DFT results

Crystal & Case & Functional & Remark & Quadrupole coupling C_Q of ¹⁷O [MHz] \\
\hline
amorphous InGaZnO$_4$ cooled from the melt at 270 K/ps & O atom (bonded to 2 Ga and 1 Zn; 3.28 Å from the defect) at interstitial H (charge +1; as a hydroxyl; nearest metals Ga at 2.3 Å, Zn at 2.5 Å, Zn at 2.7 Å, In at 2.8 Å and In at 3.5 Å) & HSE06 on r2SCAN geometries & such values missed their lab check; a learned potential made the glass; includes a lasting rearrangement of the glass & 6.13 \\